Compound, Symmetry, System, Method, Result
MnIr3, P63/mmc, (11-20) surface, r2SCAN meta-GGA, surface energy 2.7 J/m2
palmierite-type Ba3Nb2O8, -, -, r2SCAN+rVV10, shear modulus 29 GPa; Young's modulus 79 GPa
Ru2VGa, Fm-3m, (110) surface, r2SCAN meta-GGA, surface energy 2.6 J/m2
ordered ZnSe0.5S0.5, P-4m2, -, DD-r2SCANH with spin-orbit coupling, excess of the least direct gap over the band gap by DD-r2SCANH 0.00 eV